Simulation summary

Q: What does r2SCAN+D3(BJ) give for the tetragonal Zn2SnSiAs4 (100) surface in I-42m, #121 (thickness t = 14.2 Å)?
A: The CBM depth below vacuum is 4.83 eV.

Task: estimate the HSE06 hybrid DFT result for I substituting for Se (site 1 of 6) in Cd4Se3Te in P3m1 (1 in 18).
Answer: calculated largest energy gap near the Fermi level 0.469 eV and calculated energy of the lowest unoccupied state relative to the highest occupied state 0.000 eV

Q: What does r2SCAN meta-GGA give for a sheet of SnSi4C3Ge2 in Imm2 (1 layer) (remark: doubtful)?
A: The work function Φ is 4.29 eV.

Q: What does HSE06 hybrid DFT give for molybdenum-site tungsten in double perovskite Ba2YMoO6 (1/4 substitution)?
A: The N(E) within ~0.4 eV of EF is 0.331 states/eV per atom.

Q: What does DFT-LDA give for the neutral hafnium vacancy in tetragonal Hf2Pt2InBi in I-42d, #122 (pure-element reservoirs, 24-atom supercell) (remark: doubtful: it includes the strain energy of another functional's geometry)?
A: The defect formation enthalpy ΔHf is 3.69 eV.

Q: What does HSE06 hybrid DFT give for the (11-20) surface of MgV4AlC2 in P-6m2 (7.3 Å film) (remark: doubtful: it includes the strain energy of another functional's geometry)?
A: The surface formation energy is 2.68 J m⁻².

Task: estimate the r2SCAN+rVV10 result for NbMoS2Se2 in P-1.
Answer: N(E) within ~0.4 eV of EF 0.516 states/eV per atom

Q: What does r2SCAN meta-GGA give for tetragonal CaCo2Sb2 in I4/mmm, #139?
A: The atomic volume is 20.0 Å3/atom.

In experiments on bulk TaAl (phase not stated), the band gap is 0 eV (metallic, no gap).
Task: estimate the r2SCAN+SOC result for the tetragonal TaAl (001) surface in I4_1/amd, #141 (thickness t = 10.7 Å).
Answer: calculated band gap Eg 0.00 eV

Task: estimate the PET-OMat-S (machine-learned potential) result for ruthenium-site gold in marcasite-type ruthenium dinitride (1/8 substitution).
Answer: ΔE_sub 2.33 eV

Q: What does HSE06 hybrid DFT give for the neutral tellurium vacancy (site 6 of 8) in trigonal WMo2VTe8 in P3m1, #156 (36-atom simulation cell)?
A: The calculated largest energy gap near the Fermi level is 0.605 eV, the calculated energy of the lowest unoccupied state relative to the highest occupied state is 0.605 eV, the total spin moment ms of the cell is 5 μ_B and the largest local magnetic moment (spin contribution) is 2.162 μ_B.

Task: estimate the N12 result for orthorhombic Pt2Al in Pnma, #62.
Answer: N(E) within ~0.4 eV of EF 0.357 states/eV per atom